{"formula": "MnHfF6", "sg": "R-3", "xc": "vdW-DF-cx", "remark": "doubtful", "m_h* (harmonic average over directions) [m₀]": 1.819}